Simulation summary

| Crystal | Space group | Case | Functional | Result |
|---|---|---|---|---|
| Pb2RuTaO6 | P4/mmm | +2% biaxial strain in the (110) plane, other dimensions held | DFT-r2SCAN | mean distance to the nearest neighbour 2.151 Å; shortest distance from Pb to its first shell of neighbours 2.695 Å; longest distance from Pb to its first shell of neighbours 3.083 Å |
| Mg2AlSi2 | Immm, no. 71 | +1.6% [010] uniaxial strain, lateral dimensions fixed | DFT-r2SCAN | mean distance to the nearest neighbour 2.595 Å; shortest distance from Al to its first shell of neighbours 2.572 Å; longest distance from Al to its first shell of neighbours 2.572 Å |
| Ca2CoAlO6 | C2/m, no. 12 | at the lattice parameters of Ca2IrAlO6 | DFT-r2SCAN | mean distance to the nearest neighbour 1.997 Å; mean distance from the Co site to its 6 nearest neighbours 1.899 Å |
| Y3ScGa4O12 | Pm, no. 6 | at the lattice parameters of Y3ScAl4O12 | DFT-HSE06 | mean distance to the nearest neighbour 1.971 Å; mean distance from the Ga site to its 6 nearest neighbours 1.934 Å |
| Nb3W | Immm, no. 71 | at the lattice parameters of V3W | DFT-r2SCAN | mean distance to the nearest neighbour 2.618 Å; mean distance from the Nb site to its 8 nearest neighbours 2.627 Å |
| Ni3AuIn2 | P6/mmm | -2.4% biaxial strain in the (0001) plane, other dimensions held | DFT-r2SCAN | mean distance to the nearest neighbour 2.546 Å; shortest distance from Au to its first shell of neighbours 2.509 Å; longest distance from Au to its first shell of neighbours 2.509 Å |
| L11 PtCu | R-3m, no. 166 | biaxially strained by +1.6% in the (10-10) plane, cell otherwise fixed | DFT-r2SCAN | mean distance to the nearest neighbour 2.676 Å; shortest distance from Pt to its first shell of neighbours 2.676 Å; longest distance from Pt to its first shell of neighbours 2.761 Å |
| Ta2NbSbO10 | Pm, no. 6 | biaxially strained by +4.5% in the (010) plane, cell otherwise fixed | DFT-PBEsol | mean distance to the nearest neighbour 1.881 Å; shortest distance from Nb to its first shell of neighbours 1.807 Å; longest distance from Nb to its first shell of neighbours 2.153 Å |
| Sr4Ga2Ge2BiAs | Pm, no. 6 | at the lattice parameters of Sr4Al2Ge2BiAs | DFT-PBEsol | mean distance to the nearest neighbour 2.740 Å; mean distance from the Ga site to its 3 nearest neighbours 2.537 Å |
| Cu8Sn3 | C2/m, no. 12 | at the lattice parameters of Ag8Sn3 | DFT-PBEsol | mean distance to the nearest neighbour 2.519 Å; mean distance from the Cu site to its 12 nearest neighbours 2.878 Å |
| ordered SnPbSe0.5Te1.5 | P3m1, no. 156 | at the lattice parameters of Sn2Hg2SeTe3 | rev-vdW-DF2 | mean distance to the nearest neighbour 2.952 Å; mean distance from the Pb site to its 3 nearest neighbours 2.935 Å |
| Sr3SiO | Imma, no. 74 | biaxially strained by +1% in the (100) plane, cell otherwise fixed | DFT-HSE06 | mean distance to the nearest neighbour 2.687 Å; shortest distance from Si to its first shell of neighbours 3.185 Å; longest distance from Si to its first shell of neighbours 4.032 Å |
| HfO3 | Cmcm, no. 63 | biaxially strained by +1% in the (010) plane, cell otherwise fixed | r2SCAN+D3(BJ) | mean distance to the nearest neighbour 1.828 Å; shortest distance from O to its first shell of neighbours 1.504 Å; longest distance from O to its first shell of neighbours 2.186 Å |
| MoCu3 | P63/mmc, no. 194 | at the lattice parameters of MoCo3 | DFT-r2SCAN | mean distance to the nearest neighbour 2.479 Å; mean distance from the Cu site to its 12 nearest neighbours 2.520 Å |
| Ti3Ru2Mg3 | P-62m | on the lattice of Ti3Ru2In3 | DFT-r2SCAN | mean distance to the nearest neighbour 2.731 Å; mean distance from the Mg site to its 12 nearest neighbours 3.001 Å |
| Li2CrBr4 | C2/m | on the lattice of Li2CrCl4 | DFT-HSE06 | mean distance to the nearest neighbour 2.514 Å; mean distance from the Br site to its first shell of neighbours 2.611 Å |
| Cd7Cu | Fmmm, no. 69 | at the lattice parameters of Ag7Cu | DFT-PBEsol | mean distance to the nearest neighbour 2.742 Å; mean distance from the Cd site to its 12 nearest neighbours 2.837 Å |
| ordered In0.75Ga0.25P0.75As0.25 | Cm, no. 8 | at the lattice parameters of In3GaP3Sb | DFT-r2SCAN | mean distance to the nearest neighbour 2.525 Å; mean distance from the As site to its 4 nearest neighbours 2.642 Å |
| VPt3Se6Te2 | P3m1, no. 156 | +2% [11-20] uniaxial strain, lateral dimensions fixed | r2SCAN+D3(BJ) | mean distance to the nearest neighbour 2.566 Å; shortest distance from Te to its first shell of neighbours 2.649 Å; longest distance from Te to its first shell of neighbours 2.659 Å |
| TiVN2 | R-3m, no. 166 | biaxially strained by -2.25% in the (0001) plane, cell otherwise fixed | DFT-r2SCAN | mean distance to the nearest neighbour 2.045 Å; shortest distance from N to its first shell of neighbours 2.027 Å; longest distance from N to its first shell of neighbours 2.084 Å |
| BaPb | P-1 | on the lattice of BaGa | DFT-r2SCAN | mean distance to the nearest neighbour 3.208 Å; mean distance from the Pb site to its 2 nearest neighbours 3.104 Å |
| W2Zr2Se3Te5 | P3m1 | on the lattice of W2Mo2Se3Te5 | rev-vdW-DF2 | mean distance to the nearest neighbour 2.699 Å; mean distance from the Zr site to its 6 nearest neighbours 2.781 Å |
| LuCuCdAs2 | P3m1, no. 156 | at the lattice parameters of LuCuZnAs2 | DFT-r2SCAN | mean distance to the nearest neighbour 2.551 Å; mean distance from the Cd site to its 4 nearest neighbours 2.571 Å |
| Nb5Ru | Cmmm, no. 65 | shear strain of +1.5% between the [001] and [100] directions | DFT-r2SCAN | mean distance to the nearest neighbour 2.775 Å; shortest distance from Nb to its first shell of neighbours 2.759 Å; longest distance from Nb to its first shell of neighbours 3.340 Å |